Calculated properties

GeSi$_{4}$ in C2, #5 / DFT-PBE (remark: doubtful: it includes the strain energy of another functional's geometry) / enthalpy of formation: 0.01 eV atom⁻¹
Sn$_{2}$S$_{2}$SeTe in Cm, #8, 2D form, 1L / rVV10 / enthalpy of formation: -0.19 eV atom⁻¹
Hf$_{5}$C$_{2}$N$_{3}$ in R$\bar{3}$m, #166 / PET-MAD-S 1.6 (machine-learned potential) / enthalpy of formation: -1.66 eV atom⁻¹
Bi$_{2}$Sb$_{2}$Se$_{3}$Te$_{3}$ in Cm, #8 / MACE-MPA-0+D3(BJ) (machine-learned potential) / enthalpy of formation: -0.26 eV atom⁻¹
Al$_{2}$Ga$_{4}$As$_{3}$I$_{3}$ in Cm, #8 / DFT (LDA) (remark: doubtful: it includes the strain energy of another functional's geometry) / enthalpy of formation: -0.25 eV atom⁻¹
TaWMo2Se8, sheet / PET-OMat-S (machine-learned potential) / enthalpy of formation: -0.69 eV atom⁻¹
Cs$_{4}$Te$_{5}$Se in Cm, #8 / MACE-MPA-0 (machine-learned potential) (remark: doubtful: it relaxed to a cell whose proportions differ from the given one's by over 8%) / enthalpy of formation: -0.80 eV atom⁻¹
Hf$_{2}$ZrSTe$_{5}$ in Cm, #8 / rev-vdW-DF2 / enthalpy of formation: -0.98 eV atom⁻¹
Bi2Te3-type In$_{2}$Te$_{3}$ in R$\bar{3}$m, #166 / PBE+D4 / enthalpy of formation: -0.28 eV atom⁻¹; vs experiment: In2Te3 (F-43m): formation enthalpy -47.4 kcal/mol (298 K, combustion calorimetry)
WGeSi in I4mm, #107 / rev-vdW-DF2 (remark: doubtful: it includes the strain energy of another functional's geometry) / enthalpy of formation: -0.01 eV atom⁻¹
AlGaHfMoO$_{8}$ in Cm, #8 / WC (remark: doubtful: it includes the strain energy of another functional's geometry) / enthalpy of formation: -2.49 eV atom⁻¹
CsKF2 in P4/mmm / PET-MAD-S 1.6+D3(BJ) (machine-learned potential) / enthalpy of formation: -2.90 eV atom⁻¹
Bi$_{5}$SbSe$_{9}$, 2D form / r2SCAN+D4 / enthalpy of formation: -0.36 eV atom⁻¹
MgZnTe$_{2}$ in P3m1, #156 / DFT-PBEsol / enthalpy of formation: -0.59 eV atom⁻¹
Si$_{5}$C$_{3}$Ge$_{2}$ in Imm2, #44 / DFT-PBEsol / enthalpy of formation: 0.19 eV atom⁻¹
InGa4P5 in I-4 / DFT (r2SCAN) (remark: doubtful: it includes the strain energy of another functional's geometry) / enthalpy of formation: -0.47 eV atom⁻¹